We ran r²SCAN on SrIr4Ge6 (space group I-42m, no. 121) and found that its average Bader volume of Sr is 16.6 Å³, its average Bader volume of Ir is 20.6 Å³ and its average Bader volume of Ge is 16.7 Å³.

We ran r²SCAN on Mg2Zr2Zn (space group I4/mmm, no. 139) and found that its average Bader volume of Mg is 12.3 Å³, its average Bader volume of Zr is 29.0 Å³ and its average Bader volume of Zn is 20.5 Å³.

We ran r²SCAN on LiCaAlSi2 (space group I-4m2, no. 119) and found that its average Bader volume of Li is 3.3 Å³, its average Bader volume of Ca is 14.3 Å³, its average Bader volume of Al is 10.3 Å³ and its average Bader volume of Si is 32.5 Å³.

We ran r²SCAN on Nb4Ru5Ir (space group P-1) and found that its average Bader volume of Nb is 12.7 Å³, its average Bader volume of Ru is 16.9 Å³ and its average Bader volume of Ir is 18.9 Å³.

We ran r²SCAN+U on KMnF3 (space group Pnma, no. 62) and found that its average Bader volume of K is 18.7 Å³, its average Bader volume of Mn is 9.7 Å³ and its average Bader volume of F is 15.0 Å³.

We ran r²SCAN on ordered Mg0.5Zn1.5Ag (space group C2/m, no. 12) and found that its average Bader volume of Mg is 6.0 Å³, its average Bader volume of Ag is 21.3 Å³ and its average Bader volume of Zn is 15.5 Å³.

We ran r²SCAN+rVV10 on Ba2Ge2Bi (space group Cmmm, no. 65) and found that its average Bader volume of Ba is 28.3 Å³, its average Bader volume of Ge is 28.9 Å³ and its average Bader volume of Bi is 43.5 Å³.

We ran r²SCAN on PtCu9Au2 (space group P4/mmm, no. 123) and found that its average Bader volume of Pt is 17.8 Å³, its average Bader volume of Cu is 11.1 Å³ and its average Bader volume of Au is 18.0 Å³.

We ran r²SCAN+rVV10 on Rb2PaUS6 (space group Fm-3m, no. 225) and found that its average Bader volume of Rb is 28.1 Å³, its average Bader volume of Pa is 18.5 Å³, its average Bader volume of U is 18.2 Å³ and its average Bader volume of S is 31.7 Å³.

When chalcopyrite CuAlTe2 is calculated with r²SCAN+rVV10, the average Bader volume of Cu is 16.9 Å³, the average Bader volume of Al is 8.6 Å³ and the average Bader volume of Te is 41.3 Å³.

We ran r²SCAN+rVV10 on RbNpSnTe3 (space group P2_1/m, no. 11) and found that its average Bader volume of Rb is 29.8 Å³, its average Bader volume of Np is 23.8 Å³, its average Bader volume of Sn is 27.9 Å³ and its average Bader volume of Te is 49.0 Å³.

We ran r²SCAN on Ta3CAs (space group Cmcm, no. 63) and found that its average Bader volume of Ta is 14.2 Å³, its average Bader volume of C is 11.2 Å³ and its average Bader volume of As is 19.6 Å³.

We ran r²SCAN+rVV10 on C12H6N18ORb2 (space group C2/c, no. 15) and found that its average Bader volume of Rb is 26.9 Å³, its average Bader volume of C is 6.0 Å³, its average Bader volume of O is 20.6 Å³, its average Bader volume of N is 17.6 Å³ and its average Bader volume of H is 2.1 Å³.

When CaRhPt2B (space group P4/mmm, no. 123) is calculated with r²SCAN, the average Bader volume of Ca is 11.4 Å³, the average Bader volume of Rh is 17.7 Å³, the average Bader volume of Pt is 20.2 Å³ and the average Bader volume of B is 6.0 Å³.

When La2Ag4ZnGa3 (space group P-4m2, no. 115) is calculated with r²SCAN, the average Bader volume of La is 23.6 Å³, the average Bader volume of Ag is 22.5 Å³, the average Bader volume of Zn is 17.0 Å³ and the average Bader volume of Ga is 19.0 Å³.

We ran r²SCAN+U+rVV10 on V2ICl5 (space group P1) and found that its average Bader volume of V is 9.5 Å³, its average Bader volume of I is 42.9 Å³ and its average Bader volume of Cl is 29.9 Å³.